Simulation summary

Formula	Symmetry	Case	Theory	d_min(Al–S), q = +3 [Å]	d_min(Al–S), q = +1 [Å]
molybdenite (molybdenum disulfide)	P6_3/mmc, no. 194	Al interstitial (Al(i))	DD-RSH-CAM	2.39	2.43